Computed values

C4H5N3BrCl (P-1, No. 2) / r2SCAN+rVV10 / magnitude of CQ(Cl): 4.92 MHz / highest ν_NQR(Cl): 2.80 MHz